Calculated properties

According to r2SCAN, fcc Ir asymmetric Σ75 grain boundary (3 -4 0)/(2 -11 10) (52.2°) with interstitial C (site ranked 3 of 160 by stability with a machine-learned interatomic potential (1 = most stable), 0.9 solute atoms/nm²) has a min. C-Ir interatomic distance, d_min of 1.97 Å, a Bader charge of the C solute of -0.59 e and a Voronoi volume of the C solute of 10.1 Å3.